{"formula": "ZnPd3Ba2Sb4", "sg": "P-4m2", "xc": "r2SCAN+rVV10", "Im ε_inter at ħω = 0.5 eV": 68, "Im ε_inter at ħω = 0.75 eV": 33, "Im ε_inter at ħω = 1 eV": 22, "Im ε_inter at ħω = 1.25 eV": 16, "Im ε_inter at ħω = 1.5 eV": 10, "Im ε_inter at ħω = 2 eV": 7.7}
{"formula": "Sn3SbTe4", "sg": "I4/mmm", "xc": "r2SCAN+rVV10", "Im ε_inter at ħω = 3 eV": 11, "Im ε_inter at ħω = 5 eV": 1.8}
{"formula": "Pt3RhTi", "sg": "C2/m", "xc": "r2SCAN meta-GGA", "Im ε_inter at ħω = 0.5 eV": 116, "Im ε_inter at ħω = 0.75 eV": 78, "Im ε_inter at ħω = 1 eV": 53, "Im ε_inter at ħω = 1.25 eV": 40, "Im ε_inter at ħω = 1.5 eV": 42, "Im ε_inter at ħω = 2 eV": 37}
{"formula": "Ni2Y3Si4", "sg": "C2/m", "xc": "r2SCAN meta-GGA", "Im ε_inter at ħω = 3 eV": 11, "Im ε_inter at ħω = 5 eV": 9.7}
{"formula": "Al2ZnMo", "sg": "I4/mmm", "xc": "r2SCAN meta-GGA", "Im ε_inter at ħω = 3 eV": 25, "Im ε_inter at ħω = 5 eV": 20}
{"formula": "Sc6MgS8", "sg": "Fm-3m", "xc": "r2SCAN meta-GGA", "Im ε_inter at ħω = 0.5 eV": 1.3, "Im ε_inter at ħω = 0.75 eV": 0.82, "Im ε_inter at ħω = 1 eV": 1.9, "Im ε_inter at ħω = 1.25 eV": 4.6, "Im ε_inter at ħω = 1.5 eV": 3.1, "Im ε_inter at ħω = 2 eV": 0.89}
{"formula": "NiIr8", "sg": "I4/mmm", "xc": "r2SCAN meta-GGA", "Im ε_inter at ħω = 3 eV": 19, "Im ε_inter at ħω = 5 eV": 6.4}
{"formula": "Sc4Ru2GaSn", "sg": "R-3m", "xc": "r2SCAN meta-GGA", "Im ε_inter at ħω = 3 eV": 17, "Im ε_inter at ħω = 5 eV": 9.5}
{"formula": "Mg6IrZn", "sg": "I4/mmm", "xc": "r2SCAN meta-GGA", "Im ε_inter at ħω = 0.5 eV": 51, "Im ε_inter at ħω = 0.75 eV": 56, "Im ε_inter at ħω = 1 eV": 45, "Im ε_inter at ħω = 1.25 eV": 40, "Im ε_inter at ħω = 1.5 eV": 27, "Im ε_inter at ħω = 2 eV": 22}
{"formula": "InPd2Ba", "sg": "Pmmn", "xc": "r2SCAN meta-GGA", "Im ε_inter at ħω = 3 eV": 7.1, "Im ε_inter at ħω = 5 eV": 4.0}
{"formula": "Ga3Zn2Ca2", "sg": "C2/m", "xc": "r2SCAN meta-GGA", "Im ε_inter at ħω = 3 eV": 13, "Im ε_inter at ħω = 5 eV": 5.4}
{"formula": "In2RhZr", "sg": "I4/mmm", "xc": "r2SCAN meta-GGA", "Im ε_inter at ħω = 0.5 eV": 49, "Im ε_inter at ħω = 0.75 eV": 36, "Im ε_inter at ħω = 1 eV": 45, "Im ε_inter at ħω = 1.25 eV": 39, "Im ε_inter at ħω = 1.5 eV": 35, "Im ε_inter at ħω = 2 eV": 25}
{"formula": "Pd4Mg2Y3", "sg": "C2/m", "xc": "r2SCAN meta-GGA", "Im ε_inter at ħω = 3 eV": 8.2, "Im ε_inter at ħω = 5 eV": 6.6}
{"formula": "Ga2CuTi2", "sg": "P4/mbm", "xc": "r2SCAN meta-GGA", "Im ε_inter at ħω = 0.5 eV": 60, "Im ε_inter at ħω = 0.75 eV": 29, "Im ε_inter at ħω = 1 eV": 32, "Im ε_inter at ħω = 1.25 eV": 27, "Im ε_inter at ħω = 1.5 eV": 28, "Im ε_inter at ħω = 2 eV": 23}
{"formula": "LaBa3B24", "sg": "P4/mmm", "xc": "r2SCAN meta-GGA", "Im ε_inter at ħω = 3 eV": 5.5, "Im ε_inter at ħω = 5 eV": 7.7}
{"formula": "Pt7ScSr2P3", "sg": "I-4m2", "xc": "r2SCAN meta-GGA", "Im ε_inter at ħω = 0.5 eV": 30, "Im ε_inter at ħω = 0.75 eV": 27, "Im ε_inter at ħω = 1 eV": 42, "Im ε_inter at ħω = 1.25 eV": 35, "Im ε_inter at ħω = 1.5 eV": 30, "Im ε_inter at ħω = 2 eV": 19}